r²SCAN predicts that NbNiRhPt in I-4m2, tetragonal has a product of resistivity and electron mean free path along the least favourable axis of 11.9 ×10⁻¹⁶ Ω m². r²SCAN predicts that TiNb<sub>5</sub> in Cmmm, orthorhombic has a product of resistivity and electron mean free path along the least favourable axis of 7.19 ×10⁻¹⁶ Ω m².